First-principles data

When intact adsorbed AlCl3 on (101) surface of α-cristobalite SiO₂ with a single-silanol density of 4.9 nm⁻² (adsorbate coverage of 0.61 per nm²) is calculated with r2SCAN on r2SCAN+rVV10 geometries, the adsorption-induced vacuum level shift ΔE_vac (relative to the surface without adsorbate) is 0.54 eV. We ran r2SCAN on r2SCAN+rVV10 geometries on intact adsorbed SiF4 on amorphous HfO₂ surface at a coverage of 6.7 OH per nm² (adsorbate coverage of 0.84 per nm²) (remark: one small patch, and a learned potential made the glass) and found that its adsorption-induced vacuum level shift ΔE_vac (relative to the surface without adsorbate) is 0.98 eV.